Calculated properties

Task: estimate the r²SCAN+rVV10 result for hexagonal Ru (0001)/orthorhombic Ag2GeO3 (010).
Answer: shortest distance across 2.05 Å and interface dipole 0.108 eV

Q: What does r2SCAN meta-GGA give for Ta/ZnTe (110)?
A: The interface energy is 0.991 J/m².

Q: What does r²SCAN+rVV10 with HSE06 band edges give for cubic BeS (100) contacted by cubic TaN (100) (remark: this method failed a lab check: a barrier's change between two metals on one substrate)?
A: The electron barrier is 1.52 eV and the hole barrier is 2.55 eV.

Q: What does r²SCAN+rVV10 give for trigonal Sc2C (01-11)/tetragonal Sr3SiO5 (101) (remark: this method failed a lab check: work of separation)?
A: The work of separation is 1.63 J/m².

Q: What does r²SCAN+rVV10 give for Fm-3m RbI(100) on F-43m InP(100), fit 2?
A: The work of separation is 0.298 J/m², the shortest distance across is 3.11 Å and the interface dipole is -1.13 eV.

Task: estimate the r²SCAN+rVV10 with HSE06 band edges result for cubic Xe (111)/trigonal SrMg2Bi2 (0001).
Answer: valence offset (film less substrate) -4.79 eV and conduction offset (film less substrate) 1.62 eV

Q: What does r²SCAN+rVV10 with HSE06 band edges give for Pm-3m BaNbO3(111) on C2/c Ta2O5(100) (remark: this method failed a lab check: a barrier's change between two metals on one substrate)?
A: The electron barrier is 0.213 eV and the hole barrier is 4.47 eV.

Task: estimate the r²SCAN+rVV10 result for fcc Cu (111)/orthorhombic SrGa2Te4 (010) (remark: this method failed a lab check: work of separation).
Answer: work of separation 0.771 J/m²

Q: What does r²SCAN+rVV10 with HSE06 band edges give for F-43m YPtSb(100) on P63/mmc InGaO3(10-12)?
A: The valence offset (film less substrate) is 3.89 eV and the conduction offset (film less substrate) is 1.24 eV.

Q: What does r²SCAN+rVV10 give for tetragonal AlInP2 (100) [zincblende (110)]/trigonal SrMg2N2 (0001)?
A: The work of separation is 0.928 J/m², the shortest distance across is 1.84 Å and the interface dipole is 1.75 eV.

Task: estimate the HSE06 with r²SCAN's spin-orbit shift result for monolayer CaFI stacked on monolayer In2Se3-oct.
Answer: calculated lower sheet's gap 1.50 eV and calculated upper sheet's gap 5.25 eV

Task: estimate the r²SCAN+rVV10 with HSE06 band edges result for orthorhombic InS (010)/TiO2 (100) [P42/mnm].
Answer: valence offset (film less substrate) 2.04 eV and conduction offset (film less substrate) 0.549 eV

Q: What does r²SCAN+rVV10 give for hexagonal TaS2 (0001)/α-BiTaO4 (010) (remark: this method failed a lab check: work of separation)?
A: The work of separation is 0.285 J/m².

Q: What does r²SCAN+rVV10 with HSE06 band edges give for cubic MgS (100) contacted by trigonal Ti3O (10-11), lattice match 2 (remark: this method failed a lab check: a barrier's change between two metals on one substrate)?
A: The electron barrier is 0.694 eV and the hole barrier is 3.14 eV.

Q: What does r2SCAN meta-GGA give for TiSi2/BAs (110)?
A: The interface energy is 1.04 J/m².

Task: estimate the r²SCAN+rVV10 result for Pna21 BiInO3(010) on I-42d CuAlTe2(110).
Answer: work of separation 1.30 J/m², shortest distance across 1.76 Å and interface dipole -0.582 eV